Computed values

Ta5NbC3 in P31m, No. 157 | r2SCAN | E_f: -0.68 eV per atom
AuIr3O8 in Cmmm, (201) surface | r2SCAN | work function φ: 6.38 eV
Zn2Sb3As in P2_1/c, No. 14 | r2SCAN | ρ: 5.48 g/cm^3 | decomposition energy ΔEd (compound minus competing phases): 12 meV/atom | cohesive energy Ec: 2.36 eV per atom
KCd2AlTe4 in I-42m, No. 121 | r2SCAN+rVV10 | E_f: -0.65 eV per atom